DFT results

a rutile-type TiO2–SiO2 superlattice with (100) interfaces (sublayers of 1 and 3 cation planes, respectively, stress-free P2/m structure) was studied in r²SCAN+rVV10 (remark: not checked against measurements), where its share of O in the valence band edge equals 0.99, its share of Ti in the conduction band edge equals 0.81, its share of O in the conduction band edge equals 0.14 and its share of Si in the conduction band edge equals 0.05.
Within r²SCAN+rVV10, perovskite CaTiO3 ((111) film at -2% biaxial strain, space group P21/c) (remark: not checked against measurements) is found to have a share of O in the valence band edge of 0.96 and a share of Ti in the conduction band edge of 0.94.
Within r²SCAN+rVV10, rutile TiO2 with 2 Nd for Ti and 1 O vacancy in 8 formula units (lowest arrangement found, stress-free, space group P1) (remark: not checked against measurements; the rutile cell is partly reconstructed; 4f levels left out) is found to have a share of O in the valence band edge of 0.97, a share of Ti in the conduction band edge of 0.89 and a share of O in the conduction band edge of 0.10.
Within r²SCAN+rVV10, perovskite SrTiO3:La,Al (1 La_Sr + 1 Al_Ti per 4 f.u.) (lowest-energy configuration found, (110) film coherently strained to SrRuO3, space group P1) (remark: not checked against measurements; for one orientation of the dopants; its symmetry isn't settled) is found to have a share of O in the valence band edge of 0.97 and a share of Ti in the conduction band edge of 0.96.
Within r²SCAN+rVV10, the 8-formula-unit anatase TiO2 cell containing 2 Sc_Ti and 2 Cl_O (most stable configuration found, fully relaxed cell, P1 symmetry) (remark: not checked against measurements) is found to have a share of O in the valence band edge of 0.94 and a share of Ti in the conduction band edge of 0.97.
a (101) superlattice of rutile TiO2 and GeO2 (1 and 1 cation planes in turn, stress-free, space group P21/c) was studied in r²SCAN+rVV10 (remark: not checked against measurements), where its share of O in the valence band edge equals 0.99, its share of Ti in the conduction band edge equals 0.83, its share of Ge in the conduction band edge equals 0.09 and its share of O in the conduction band edge equals 0.08.
Within r²SCAN+rVV10, CaTiO3 with the perovskite structure ((001) film clamped to the lattice of SrRuO3, space group Pmn21) (remark: not checked against measurements) is found to have a share of O in the valence band edge of 0.96, a share of Ti in the conduction band edge of 0.90 and a share of O in the conduction band edge of 0.08.
anatase TiO2 with 1 Ba for Ti and 2 interstitial H in 16 formula units (lowest arrangement found, stress-free, space group C2) was studied in r²SCAN+rVV10 (remark: not checked against measurements), where its share of O in the valence band edge equals 0.97 and its share of Ti in the conduction band edge equals 0.96.